Calculated properties

## rhombohedral Ba2FeWO6 [R-3m], V(Ba)^{×} defect, site 6c at 0 0 0.13, Ba-rich
r2SCAN+U results
defect formation enthalpy ΔHf: 5.49 eV

## tetragonal MgInAlSe4 [I-4], V(Al)^{×} defect, Al-rich
r2SCAN+rVV10 results
defect formation enthalpy ΔHf: 4.69 eV

## Ti5CN4 [R-3m], neutral Ti vacancy, site 3a at 0 0 0, Ti-rich
r2SCAN meta-GGA results
defect formation enthalpy ΔHf: 3.14 eV

## double perovskite Ba2CoWO6, V(Ba)^{×} defect, Ba-rich
r2SCAN+U results
defect formation enthalpy ΔHf: 8.20 eV

## Cu2GeTe3 [Imm2], neutral Cu vacancy, Cu-rich
r2SCAN+rVV10 results
defect formation enthalpy ΔHf: 0.22 eV

## Ti2InN MAX phase, V(N)^{×} defect, N-rich
r2SCAN meta-GGA results
defect formation enthalpy ΔHf: 4.76 eV

## orthorhombic Mg2VO3 [Immm], Vac(Mg)^{×} defect, Mg-rich
r2SCAN+U results
defect formation enthalpy ΔHf: 2.99 eV

## orthorhombic ordered Sn0.875Ge0.125O2 [Immm], V(Ge)^{×} defect, Ge-rich
r2SCAN meta-GGA results
defect formation enthalpy ΔHf: 11.72 eV